First-principles data

Task: estimate the r2SCAN+rVV10 result for monoclinic potassium silver plutonium telluride K$_2$Ag$_2$PuTe$_4$ [C2/m].
Answer: hole mass (along b) 0.41 m_e, hole mass (at 5° from a) 2.2 m_e and hole mass (at 5° from the normal to the ab plane) 6.1 m_e

Task: estimate the DFT (r2SCAN) result for tetragonal silver mercury gallium sulfide AgHg$_2$GaS$_4$ [I$\bar{4}$2m].
Answer: hole mass (in the ab plane) 1.2 m_e and hole mass (along c) 0.90 m_e

Task: estimate the r2SCAN+rVV10 result for rhombohedral potassium erbium selenide KErSe$_2$ [R$\bar{3}$m].
Answer: hole mass (in the ab plane) 0.49 m_e and hole mass (along c) 3.0 m_e

Task: estimate the r2SCAN+rVV10 result for CrPS3 [Pnma].
Answer: hole mass (along b) 1.3 m_e, hole mass (along c) 1.8 m_e and hole mass (along a) 2.2 m_e